Calculated properties

formula	symmetry	system	theory	remark	result
gas-phase reaction Hf(CH3O)3Cp + Si(NH2)4 → Hf(CH3O)3(NH2) + Si(NH2)3(cyclo[CHCHCHCHCH])	-	second reactant: a molecular model of an amino group; surface modeled: silicon nitride	PW6B95-D3(BJ)//ωB97X-D3(BJ)	not checked against measurements; another of the model's groups binds in the highest saddle, which may lie too low	relative enthalpy ΔH of the singlet TS in step 2 of 2 at 298 K (separated reactants as zero) 93.5 kJ/mol
6.25 cat% Y-doped polar orthorhombic ZrO2 (Pca21) with charge-compensating vacancies on 1.56% of the oxygen sites and dopants sequentially filling neighboring cation layers perpendicular to the c axis	-	zero stress, Zr30Y2O63 supercell, lowest-energy unconstrained polarization switching path found for 32 formula units	DFT (LDA)	not checked against measurements	switching barrier Eb 12.2 meV per formula unit
one ruthenium atom incorporated on the titanium sublattice of C54-type TiSi2 at 4.7 Å below the silicon-terminated (111) face	-	a < b < c setting	BEEF-vdW on rescaled rev-vdW-DF2 geometries	the same calculation in rev-vdW-DF2 missed its lab check on pure metals; the clean surface is partly reconstructed	E_sub (Ru replacing Ti, solid Ru and Ti as references) 0.59 eV
an isolated pair of neutral He and Zr atoms	-	lowest electronic state found, relative to the separate atoms	scalar-relativistic ωB97M-V	not checked against measurements	interaction potential at an internuclear distance of 0.07 Å 9537.9 eV; interaction potential at an internuclear distance of 0.1 Å 5580.2 eV; interaction potential at an internuclear distance of 0.125 Å 3870.5 eV; interaction potential at an internuclear distance of 0.15 Å 2805.7 eV; interaction potential at an internuclear distance of 0.2 Å 1626.9 eV; interaction potential at an internuclear distance of 0.25 Å 1047.8 eV
Co-doped tetragonal (P42/nmc) HfO2 with Co on 9.38% of cation sites and compensating vacancies on 4.69% of O sites	-	zero stress, one Hf29Co3O61 special quasirandom structure (SQS)	DFT-HSE06	not checked against measurements; the tetragonal cell is distorted, and is tetragonal only on average	mean high-frequency relative permittivity 4.36
the gas-phase dissociative electron attachment e⁻ + GaH2(SiMe3) → GaH2 + SiMe3⁻	-	-	B2GP-PLYP-D3(BJ)//ωB97X-D3(BJ)	not checked against measurements	thermodynamic threshold energy at 0 K 2.20 eV
Mo_2 cluster on α-cristobalite SiO2(101) with 4.9 Si-CH3 groups per nm²	-	most stable of the structures adsorbed flat	r2SCAN+rVV10	the flat form isn't level	minimum intra-cluster Mo-Mo bond length 2.01 Å; shortest adsorbate–H(surface) distance 2.68 Å; Q_Bader of the cluster 0.10 e; μ_spin(cluster), Hirshfeld 0.1 μ_B; E_adh (vs. isolated cluster at its as-adsorbed geometry, positive if bound) 0.32 eV
gas-phase ion-pair formation e⁻ + In(NMe3) → In⁻ + NMe3⁺ + e⁻	-	-	ωB97M-V//ωB97X-D3(BJ)	not checked against measurements; an atom's spin-orbit lowering may be too small	thermodynamic threshold energy at 0 K 7.82 eV
a free-standing (101) film of 2 cation layers cut from anatase (I41/amd) TiO2	-	bare	HSE06 on r2SCAN+rVV10 geometries	this method missed its lab check; the k-mesh can miss a band edge	ionisation energy from the bulk band edge (mean of both faces) 8.24 eV
the gas-phase reaction BH2OC(CF3)(CHC(CF3)(O)) → BHOC(CF3)(CHC(CF3)(O)) + H	-	-	CCSD(T)//PBE0-D3(BJ)	not checked against measurements	ΔrH(298 K) 184.8 kJ/mol
strontium-doped HfO2 in the polar Pca2_1 phase, Sr on 6.25% of cation sites with compensating V_O on 3.12% of O sites	-	(111) growth plane, 0% biaxial strain, disorder represented by a single quasi-random Hf30Sr2O62 supercell	DFT (LDA)	not checked against measurements	a lattice parameter 5.204 Å; cell parameter b 4.981 Å; lattice constant c 5.048 Å
hydroxylated α-Al2O3(0001), with 15.3 bridging OH per nm²	-	band of the bend of OH bonded to two Al and Hf (mixed with the symmetric Hf-O stretch of O bonded to two Al and Hf; the 2nd highest in wavenumber of 3 such; 2 modes per cell) at the reacting site after the step O-H* + O-HfCl3* → (O)2HfCl2* + HCl (earlier: HfCl4 binds at O-H and loses Cl as HCl), 1.4 nm² cell	DFT-PBEsol	such values missed their lab check in r2SCAN+rVV10; the product may have lower forms	mean harmonic wavenumber weighted by IR intensity 848 cm-1
gaseous ZrCp⁻	-	triplet, anion of: (cyclopentadienyl)zirconium	ωB97M-V//ωB97X-D3(BJ)	the singlet is spin-contaminated, so the true gap is probably about twice this; spin-contaminated	singlet energy relative to the triplet (without ZPE) 0.30 eV
low-density a-InGaZnO4 (ρ = 5.53 g/cm³)	-	Ga atom (neighbours O at 1.81, 1.82 and 1.85 Å; nearest metal Zn at 3.15 Å; 1.86 Å from the defect) with the most spin in its sphere at an O vacancy (charge +1; the missing O was bonded to 1 In, 1 Ga and 1 Zn; nearest metals Ga at 1.9 Å, In at 2.1 Å, Zn at 2.7 Å, Zn at 2.8 Å and Zn at 3.4 Å)	HSE06 on r2SCAN geometries	not checked against measurements; a learned potential made the glass; it may ionize in a larger cell; this method's Ga and In couplings were 30 to 70% too small in two measured radicals; the isotropic part lacks core polarization; this form is never the stable one in HSE06	isotropic average Tr(A)/3 of the ⁶⁹Ga hyperfine tensor 1022 MHz; principal ⁶⁹Ga hyperfine coupling constant of smallest magnitude 974 MHz; intermediate-magnitude ⁶⁹Ga A-tensor principal component 977 MHz; principal ⁶⁹Ga hyperfine coupling constant of largest magnitude 1116 MHz
MoP	P-6m2	free-standing wire, 0.76 nm across and running along [0001],, Mo5P5 per period, 10 atoms in total	PBEsol on rescaled r2SCAN geometries	not checked against measurements	excess energy with respect to bulk at 0 K 1.067 eV atom⁻¹; excess energy per unit nominal surface area at 0 K 2.28 J/m²
the gas-phase dissociation MoOF2 → MoF2 + O	-	-	ωB97M-V//ωB97X-D3(BJ)	not checked against measurements	bond dissociation energy at 0 K 6.64 eV